## YSn₂ in Cmcm
PBEsol results
mass per unit volume: 7.15 g cm⁻³
energy above the convex hull of competing phases: -16 meV per atom
density of states at the Fermi energy: 0.44 per eV per atom

## CaCuSeF in P4/nmm
r²SCAN results
V/N: 16 Å^3/atom

## Ba18Sr35PbO54 in P1
r²SCAN results
V/N: 18 Å^3/atom

## Ni₁₁Ge₂Se₄ in P4mm
r²SCAN+rVV10 results
modulus of rigidity (G): 49 GPa
Young's modulus (Y): 124 GPa

## Sb₂Te₂S in R3̄m
evGW0 from r²SCAN results
smallest direct gap from eigenvalue self-consistent GW0: 0.51 eV

## SrAgP in P63/mmc
HSE06 results
calculated direct band gap: 0.88 eV
mass per unit volume: 5.36 g cm⁻³
energy above the convex hull of competing phases: -65 meV per atom

## KCa2LaF8 in I4/mmm
HSE06 results
ΔH_f: -4.0 eV per atom

## Nb₃Ni in Pm3̄n
r²SCAN results
mass per unit volume: 8.60 g cm⁻³
energy above the convex hull of competing phases: 59 meV per atom
cohesive energy per atom: 6.05 eV per atom
density of states at the Fermi energy: 0.95 per eV per atom

## Sr2Ge in Pnma
r²SCAN results
remark: no self-trapped carrier was found
E_ST (hole): 0.00 eV

## Zn₂GeS₄ in I4̄2m
a fit to the RPA's screening (on r²SCAN's bands) results
screening parameter: 1.27 Å⁻¹

## ZnIn₂TeS₃ in Pm
r²SCAN+rVV10 results
net magnetic moment μ: 0.0 Bohr magnetons per atom

## CuSb in P6₃/mmc
r²SCAN results
ΔH_f: 0.0 eV per atom